Computed values

rev-vdW-DF2 gives the band of the Si-O stretch of OH bonded to Si (mixed with the bend of OH bonded to Si; motion of the slab's own bonds; the lower in wavenumber of 2 such; one mode per cell) at the reacting site after the step O-SiMe3* + BCl3 → O-BCl2* + SiMe3Cl (earlier: SiMe3(NMe2) binds at O-H and loses NMe2 as HNMe2) on alpha-cristobalite SiO2 (101) surface carrying 4.9 × 10¹⁴ single silanols/cm² (cell area 1.6 nm²) (remark: the product may have lower forms) a d_avg of the bonds involved in the stretching mode of 1.645 Å.